At the ωB97M-V//ωB97X-D3(BJ) level, the electron-attachment-induced fragmentation of vapor-phase SiFBrI₂ into SiBrI₂⁻ and neutral F (remark: not checked against measurements) shows a thermochemical threshold at 0 K of 2.95 eV.